When Ti5Fe in P4/mmm, no. 123 is calculated with PET-OMat-S (machine-learned potential), the minimum optical phonon frequency ω_min at the Γ point (imaginary modes negative) is 91.38 cm⁻¹.

We ran DFT (PBEsol) on LiO8 in Cm, no. 8 (at a pressure of 6 GPa) and found that its minimum optical phonon frequency ω_min at the Γ point (imaginary modes negative) is -34.24 cm⁻¹.

We ran WC on K2NiF4-type Rb2ZnF4 in I4/mmm, no. 139 and found that its minimum optical phonon frequency ω_min at the Γ point (imaginary modes negative) is 75.32 cm⁻¹.

When TiHf3SSe7 in P3m1, no. 156 is calculated with r2SCAN+D3(BJ), the minimum optical phonon frequency ω_min at the Γ point (imaginary modes negative) is 15.32 cm⁻¹.

We ran HSE06 hybrid DFT on LuCu4In in F-43m, no. 216 (under biaxial strain of +2.4% in the (001) plane) and found that its minimum optical phonon frequency ω_min at the Γ point (imaginary modes negative) is 99.65 cm⁻¹.

When 3R-CuInO2 (+0.5% [0001] uniaxial strain) is calculated with r2SCAN meta-GGA, the minimum optical phonon frequency ω_min at the Γ point (imaginary modes negative) is 122.4 cm⁻¹, the average κL at 300 K is 31.55 W m-1 K-1, the κ_lat ⊥ c at 300 K is 26.47 W m-1 K-1, the lattice thermal conductivity in the c direction at 300 K is 41.70 W m-1 K-1 and the direction-averaged lattice contribution to the thermal conductivity at 300 K with every element isotopically pure is 32.31 W m-1 K-1.

We ran PET-OMAD-S+D3(BJ) (machine-learned potential) on MgTiRhIn in F-43m, no. 216 and found that its minimum optical phonon frequency ω_min at the Γ point (imaginary modes negative) is 167.7 cm⁻¹.

We ran r2SCAN meta-GGA on ZnGa2STe2Se in P1, no. 1 (under biaxial strain of +0.8% in the (100) plane) and found that its minimum optical phonon frequency ω_min at the Γ point (imaginary modes negative) is 67.11 cm⁻¹, its direction-averaged optical dielectric constant is 7.551 and its static refractive index n(0) averaged over directions is 2.748.

When CaRuSn in P4/nmm is calculated with HSE06 hybrid DFT, the minimum optical phonon frequency ω_min at the Γ point (imaginary modes negative) is 107.7 cm⁻¹.

We ran r2SCAN meta-GGA on Pb2Ge2PAs3 in C2, no. 5 and found that its minimum optical phonon frequency ω_min at the Γ point (imaginary modes negative) is 25.96 cm⁻¹.

We ran DFT (PBEsol) on SrNiAlGe2 in I4mm, no. 107 and found that its minimum optical phonon frequency ω_min at the Γ point (imaginary modes negative) is 90.43 cm⁻¹, its e-ph resistivity at 300 K (I ∥ ab) is 17.23 μΩ cm, its c-axis ρe-ph at 300 K is 13.93 μΩ cm, its λe-ph is 0.288 and its mean free path of electrons at 300 K is 11.74 nm.

When Sn3TeSe5 in R3 (-0.75% biaxial strain in the (0001) plane) is calculated with rVV10, the minimum optical phonon frequency ω_min at the Γ point (imaginary modes negative) is 48.30 cm⁻¹.

We ran r2SCAN meta-GGA on MgAg2TiSe4 in I-4, no. 82 ([110]–[001] shear strain: +1.5%) and found that its minimum optical phonon frequency ω_min at the Γ point (imaginary modes negative) is 27.05 cm⁻¹.

We ran DFT (PBEsol) on CaMn2NAs in Cmcm and found that its minimum optical phonon frequency ω_min at the Γ point (imaginary modes negative) is 138.2 cm⁻¹.

When MgTiGa2 in P4/mmm, no. 123 is calculated with r2SCAN meta-GGA, the minimum optical phonon frequency ω_min at the Γ point (imaginary modes negative) is 145.1 cm⁻¹.

When ordered GaAs0.8Sb0.2 in I-4m2, no. 119 is calculated with MACE-MPA-0 (machine-learned potential), the minimum optical phonon frequency ω_min at the Γ point (imaginary modes negative) is 51.75 cm⁻¹.